Simulation summary

unsupported (001) nanosheet comprising 6 cationic layers of m-HfO2 (P21/c), 2x1 cell, bare film, Nd-doped at 2 Hf sites with 1 O vacancy, cell area 53 Å², dopants in the 2nd cation layer; r2SCAN+rVV10 (remark: not checked against measurements); mean effective coordination number of Nd: 6.1; mean bond length of Nd: 2.387 Å; mean Bader charge of Nd: 2.13 e; shortest distance from Nd to Nd: 3.65 Å; shortest distance from Nd to O vacancy: 1.72 Å; mean change in the bond vectors far from the dopants: 0.03 Å